Computed values

r2SCAN gives the orthorhombic Nb5Ni(100) surface in Cmmm (9.1 Å film) a density of states within about 0.2 eV of the Fermi level of 1.141 states/eV per atom.
HSE06 predicts that the tetragonal Y5SnSe4(100) surface in I4/m (9.2 Å film) (remark: doubtful) has a density of states within about 0.2 eV of the Fermi level of 0.316 states/eV per atom.
PBEsol predicts that the monoclinic Nb5In2(100) surface in C2/m (9.9 Å film) has a density of states within about 0.2 eV of the Fermi level of 0.792 states/eV per atom.
vdW-DF3-opt2 gives the orthorhombic Sc4CP2(010) surface in Pbam (10.3 Å film) a density of states within about 0.2 eV of the Fermi level of 0.928 states/eV per atom.
r2SCAN+rVV10 predicts that an isolated sheet of monoclinic MnSnSe4 in P2/m (3 layers) has a density of states within about 0.2 eV of the Fermi level of 0.174 states/eV per atom, a spin polarisation near the Fermi level of 38.69 % and a largest spin moment on one atom of 3.409 μB.
LDA predicts that the orthorhombic Ag2AsS3(010) surface in Imm2 (17.1 Å film) has a density of states within about 0.2 eV of the Fermi level of 0.394 states/eV per atom.
LDA (VWN) predicts that trigonal Sc3Zn2Ga in P-3m1 has a density of states within about 0.2 eV of the Fermi level of 0.822 states/eV per atom.
optB86b-vdW predicts that tetragonal Ta4Ir in I4/m has a density of states within about 0.2 eV of the Fermi level of 0.602 states/eV per atom.
vdW-DF3-opt1 predicts that a (10-10)-oriented film of Zr3O (about 8 Å thick, with S for the outermost O) has a density of states within about 0.2 eV of the Fermi level of 0.749 states/eV per atom.
vdW-DF predicts that the hexagonal ScAgSn(11-20) surface in P-6m2 (11.7 Å film) has a density of states within about 0.2 eV of the Fermi level of 0.793 states/eV per atom.
HSE06+D3(BJ) predicts that an isolated sheet of hexagonal titanium ditelluride in P63mc (2 layers) has a density of states within about 0.2 eV of the Fermi level of 0.310 states/eV per atom.
r2SCAN gives the tetragonal Sc3PdNi2(110) surface in P4/mmm (9.0 Å film) a density of states within about 0.2 eV of the Fermi level of 0.613 states/eV per atom.
HSE06+D3(BJ) gives Ti2CF2 MXene a density of states within about 0.2 eV of the Fermi level of 0.292 states/eV per atom.
HSE06 predicts that tetragonal BaCu2GaS4 in I-42m has a density of states within about 0.2 eV of the Fermi level of 0.396 states/eV per atom.
HSE06 predicts that the tetragonal Ta3Mo(101) surface in P4/nmm (9.4 Å film) has a density of states within about 0.2 eV of the Fermi level of 0.717 states/eV per atom.
MS0 predicts that the orthorhombic Hf2PdSi2(100) surface in Immm (7.6 Å film) has a density of states within about 0.2 eV of the Fermi level of 0.756 states/eV per atom.